Calculated properties

formula	system	functional	remark	ΔΔE_ads vs. clean surface (positive = weaker binding) [eV]
adsorbed NO on Me-amd-precovered (3.1 nm⁻²) Ru(0001)	1.59 nm² cell, Me-amd: N,N'-dimethylacetamidinate	RPBE//rev-vdW-DF2	the same calculation in rev-vdW-DF2 missed its lab check on clean surfaces; the layer rearranges into a higher form than its reference, and a lower one may exist; the clean surface's cell may differ in width	0.39
N2H4 adsorbed on Mo(321) precovered with 1.2 PhEt per nm²	1.67 nm² cell, PhEt: ethylbenzene	optB88-vdW//rev-vdW-DF2	the same calculation in rev-vdW-DF2 missed its lab check on clean surfaces; the clean surface's cell may differ in width	0.12
WOF4 on Si-terminated tetragonal WSi2(112) with 6.4 preadsorbed Cl atoms per nm²	surface cell area 1.24 nm²	rev-vdW-DF2	this method missed its lab check on clean surfaces; the surface itself rearranges; the layer has a lower arrangement that the search missed; may include a further rebuilding of the surface; it binds differently on the clean surface	0.08
O2 adsorbed on the Rh(211) surface precovered with 5.6 × 10^14 Cl atoms/cm²	surface cell area 1.07 nm²	RPBE//rev-vdW-DF2	the same calculation in rev-vdW-DF2 missed its lab check on clean surfaces; an adsorbed state may be short-lived; it may split as it lands	1.53
SiHI2 on Si-terminated NbSi2(10-12) with 13.7 preadsorbed Si atoms per nm²	surface cell area 1.53 nm²	r²SCAN+rVV10//rev-vdW-DF2	the same calculation in rev-vdW-DF2 missed its lab check on clean surfaces; an adsorbed state may be short-lived; the layer has a lower arrangement that the search missed	0.04
Al(CH3)2Cl adsorbed on Al-terminated θ-CuAl2(001) precovered with 3.8 (Cp) per nm²	surface cell area 1.83 nm²	optB88-vdW//rev-vdW-DF2	the same calculation in rev-vdW-DF2 missed its lab check on clean surfaces; the surface itself rearranges; an adsorbed state may be short-lived; the search may have missed a lower arrangement of the layer; the clean surface's cell may differ in width; it binds differently on the clean surface	0.36
SiH2CH3 adsorbed on Ni/Si-terminated NiSi(111) precovered with 1.9 acac per nm²	1.54 nm² cell, acac: acetylacetonate	optB88-vdW//rev-vdW-DF2	the same calculation in rev-vdW-DF2 missed its lab check on clean surfaces; the clean surface's cell may differ in width	0.21
SiHI2/iPr-amd-covered CoSi2(111) (Si-terminated, 1.3 iPr-amd/nm²)	1.49 nm² cell, iPr-amd: N,N'-diisopropylacetamidinate	r²SCAN+rVV10//rev-vdW-DF2	the same calculation in rev-vdW-DF2 missed its lab check on clean surfaces; an adsorbed state may be short-lived; the clean surface's cell may differ in width	0.34
TaBr5 adsorbate on Si-terminated TaSi2(10-12) bearing 7.9 Cl atoms nm⁻²	surface cell area 1.53 nm²	RPBE//rev-vdW-DF2	the same calculation in rev-vdW-DF2 missed its lab check on clean surfaces; the surface itself rearranges; the layer rearranges into a lower form than its reference; an adsorbed state may be short-lived; may include a further rebuilding of the surface; the clean surface was searched harder than the layer; it binds differently on the clean surface	0.73
CH3OH on Ir(111) precovered with C5HF6O2 (hfac) at 1.9 per nm²	1.61 nm² cell, hfac: hexafluoroacetylacetonate	rev-vdW-DF2	this method missed its lab check on clean surfaces; the clean surface's cell may differ in width	-0.21
I-precovered (5.9 atoms/nm²), Si-terminated C54-TiSi2(111) with adsorbed SiH3N(CH3)2	surface cell area 1.36 nm²	rev-vdW-DF2	this method missed its lab check on clean surfaces; an adsorbed state may be short-lived; the layer has a lower arrangement that the search missed; it binds differently on the clean surface	0.55
AlH3(N(CH3)3) adsorbed on Al/Ni-terminated NiAl(110) precovered with 3.7 (Cp) per nm²	1.64 nm² cell	rev-vdW-DF2	this method missed its lab check on clean surfaces; the layer rearranges into a higher form than its reference, and a lower one may exist; the clean surface's cell may differ in width	0.86
MoF4 on Si-terminated Mo3Si(110) with 17.7 preadsorbed Si atoms per nm²	surface cell area 1.35 nm²	r²SCAN+rVV10//rev-vdW-DF2	the same calculation in rev-vdW-DF2 missed its lab check on clean surfaces; the surface itself rearranges; a bond is so stretched that an adsorbate may be little more than its pieces; the search may have missed a lower arrangement of the layer; the clean surface was searched harder than the layer	1.30
CCHCHCC adsorbed on Al/Co-terminated CoAl(110) precovered with 13.2 Al per nm²	0.91 nm² cell	r²SCAN+rVV10//rev-vdW-DF2	the same calculation in rev-vdW-DF2 missed its lab check on clean surfaces; the clean surface was searched harder than the layer; the slab's lower magnetic state isn't used	1.07
Al(CH3)2Cl adsorbed on Al-terminated RuAl(100) precovered with 1.9 chd per nm²	1.61 nm² cell, chd: 1,3-cyclohexadiene	RPBE//rev-vdW-DF2	the same calculation in rev-vdW-DF2 missed its lab check on clean surfaces; the clean surface's cell may differ in width	0.40
Pt(CH3)3Cp adsorbed on Si-terminated PtSi(011) (axes b < a < c) precovered with 5.7 Cl per nm²	1.58 nm² cell	RPBE//rev-vdW-DF2	the same calculation in rev-vdW-DF2 missed its lab check on clean surfaces; it binds differently on the clean surface	0.14
Al(CH3)2Cl adsorbed on Al/Sc-terminated Al3Sc(111) precovered with 8.6 CH3 per nm²	1.16 nm² cell	RPBE//rev-vdW-DF2	the same calculation in rev-vdW-DF2 missed its lab check on clean surfaces; an adsorbed state may be short-lived; it binds differently on the clean surface	0.79
SiH2I2 on Ru/Si-terminated CsCl-type RuSi(110) precovered with 12.3 O atoms per square nanometre	surface cell area 0.97 nm²	r²SCAN+rVV10//rev-vdW-DF2	the same calculation in rev-vdW-DF2 missed its lab check on clean surfaces; the surface itself rearranges; the layer rearranges into a lower form than its reference; it may split as it lands; the search may have missed a lower arrangement of the layer; may include a further rebuilding of the surface; it binds differently on the clean surface	1.41
Co(tmeda)Cl2 adsorbed on Co/Si-terminated CoSi(100) precovered with 20.5 Co per nm²	1.56 nm² cell, tmeda: tetramethylethylenediamine	RPBE//rev-vdW-DF2	the same calculation in rev-vdW-DF2 missed its lab check on clean surfaces; may include the slab's own magnetism; an adsorbed state may be short-lived; it may split as it lands; the clean surface was searched harder than the layer; it binds differently on the clean surface	0.05
RhCl(CO)2 on Al/Rh-terminated RhAl(110) with 5.9 preadsorbed CH3 per nm²	surface cell area 1.01 nm²	rev-vdW-DF2	this method missed its lab check on clean surfaces; it may split as it lands; an adsorbed state may be short-lived	0.72